Po₃AsP (space group P2/c) by r2SCAN+D3(BJ) → shortest bond length from P to its first coordination sphere 2.700 Å, longest P bond length in the first coordination shell 3.175 Å
NaP₃O₈ (space group C2/m) by HSE → shortest bond length from P to its first coordination sphere 1.462 Å, longest P bond length in the first coordination shell 1.696 Å
WP₂ (space group C2/m) by r²SCAN → shortest bond length from P to its first coordination sphere 2.183 Å, longest P bond length in the first coordination shell 2.746 Å
GaAl₃P₃As (space group Pm) by HSE → shortest bond length from P to its first coordination sphere 2.363 Å, longest P bond length in the first coordination shell 2.390 Å
InGa₅P₂As₄ (space group Pm) by HSE → shortest bond length from P to its first coordination sphere 2.378 Å, longest P bond length in the first coordination shell 2.544 Å
In3GaP3Sb (space group Cm) by r²SCAN → shortest bond length from P to its first coordination sphere 2.387 Å, longest P bond length in the first coordination shell 2.645 Å
C₂H₉N₄Te₄P (space group Cc) by r2SCAN+D3(BJ) → shortest bond length from P to its first coordination sphere 1.415 Å, longest P bond length in the first coordination shell 1.415 Å
Ni₈As₂P (space group C2/m) by r²SCAN → shortest bond length from P to its first coordination sphere 2.244 Å, longest P bond length in the first coordination shell 2.283 Å
CrV₃P₄ (space group Pm) by r²SCAN → shortest bond length from P to its first coordination sphere 2.297 Å, longest P bond length in the first coordination shell 2.786 Å
Ag₃P₁₁ (space group Cm) by r²SCAN → shortest bond length from P to its first coordination sphere 2.178 Å
C7H5P (space group Pc) by HSE06+D3 → shortest bond length from P to its first coordination sphere 1.715 Å, longest P bond length in the first coordination shell 1.720 Å